DFT results

At the r2SCAN level, Li₂GeS₃ (lithium metathiogermanate) (#44) shows a unit cell dimension a of 3.697 Å, a b of 11.53 Å, a lattice parameter c of 5.671 Å, a density of 2.510 g/cc, a mean nearest-neighbour distance of 2.261 Å and a mean nearest-neighbour (NN) distance of sulfur for a coordination number of 4 of 2.362 Å.
According to LDA, Si substituting for C in Hf2CN (R3m) (1 in 7) has a DOS near EF (about ±0.4 eV) of 0.329 states/eV per atom.
According to MACE-MPA-0 (machine-learned potential), the (110) surface of Hf3Au5 (P4/mmm) (7.4 Å film) has a surface energy per unit area of 1.11 J/m^2.
At the PBEsol+DMFT level, L12 Fe3Ga (Pm-3m) shows a largest local d moment surviving at long times in the paramagnet of 1.650 Bohr magnetons and a maximum instantaneous local moment of a d shell of 2.255 Bohr magnetons.